Computed values

VTiCN [P2/m, no. 10] / DFT (PBEsol) / lowest optical phonon at the zone centre (negative if imaginary) 90.58 cm⁻¹